GaN, V(Ga)-H(i) complex, charge 0, spin 1, about Cs symmetry, nucleus: Ga with 4 N at 1.89 to 1.98 Å, 4.7 Å from the atom with the most spin by HSE06 -> e²qQ/h for ⁶⁹Ga -20.6 MHz, ηQ 0.13, Voronoi atomic spin population ρ 0.001 electrons, s-projected spin magnetization within the atom's PAW sphere -0.001 electrons, d-orbital spin population in the atom's PAW sphere 0.002 electrons